Simulation summary

r²SCAN+rVV10 predicts that Nb3Pt(111) on Cu3PSe4(010) (remark: this method failed a lab check: work of separation) has a work of separation of 3.32 J/m². r2SCAN gives GaN(0001) covered by MoIr3 an interface energy of 1.72 J/m². r²SCAN with HSE06 band edges gives AuCu on β-Ga2O3(010) (remark: this method failed its lab check) an electron barrier of 1.24 eV and a hole barrier of 2.95 eV. r2SCAN predicts that AlGaAs2(001) covered by MoSi2 has an interface energy of 2.15 J/m². HSE06 + SOC gives a GaN/In0.125Al0.375Ga0.5N heterostructure on a (0001) GaN substrate an electron barrier from the first layer into the second of 0.037 eV and a calculated first layer's gap of 3.223 eV. r2SCAN predicts that amorphous SiO2/predominantly crystalline HfO2 with an oxide layer of 75% germanium and 25% dysprosium (remark: a learned potential made the glass) has a threshold shift of -0.140 V, an added thickness of 2.674 Å and an energy per cation from its crystalline oxide of 0.206 eV. r²SCAN+rVV10 predicts that GaSb(110) on CdGeAs2(101) has a work of separation of 0.72 J/m², a shortest distance across of 2.40 Å and an interface dipole of 0.02 eV. r2SCAN predicts that the HfO2–largely disordered Tl3Ni interface, with 2 interfacial O atoms per nm² (remark: a learned potential made the glass) has a work function of the parted electrode of 3.958 eV and a unrelaxed work of separation of 1.483 J/m². r²SCAN with HSE06 band edges predicts that largely disordered Zr3Sr on amorphous Al2O3 with 2 O/nm² between them (remark: a learned potential made the glass; doubtful) has a hole barrier of 5.201 eV. r²SCAN+rVV10 gives Cmc21 BaZnF4(110) on Pbca ZnAs(010) a work of separation of 0.75 J/m², a shortest distance across of 2.02 Å and an interface dipole of -0.12 eV. r²SCAN+rVV10 with HSE06 band edges gives Al(110) deposited on BaB2Se6(001) (remark: this method failed a lab check: a barrier's change between two metals on one substrate) an electron barrier of 1.09 eV and a hole barrier of 1.50 eV. r²SCAN+rVV10 with HSE06 band edges gives the single-layer HfS2/Hf(0001) interface (remark: the sheet didn't stay whole; this method failed a lab check: a barrier's change between two contacts, against spectra) an electron barrier of 0.493 eV and a hole barrier of 1.56 eV.